First-principles data

[HSE] monoclinic HfO2 in P21/c, interstitial Ti, net spin 1 μB at charge +3 and 0 μB at charge +2 (remark: the spin is unsure; such barriers missed their lab check, and real ones can be far lower): classical electron trapping barrier from configuration-coordinate potential energy curves, defect charge +3 before capture = 0.80 eV, Marcus barrier for electron capture in charge state +3 = 0.65 eV